First-principles data

At the EV93 level, Si substituting for Al in FeCu2Al4 in I4/mmm (1 in 20) shows an electronic DOS in a window of about ±0.4 eV centered on the Fermi energy of 0.464 states/eV per atom.
At the DFT (PBEsol) level, a neutral Hf-on-Sc antisite in YScHf2P4 in P2/m (32-atom cell) shows an electronic DOS in a window of about ±0.4 eV centered on the Fermi energy of 0.343 states/eV per atom.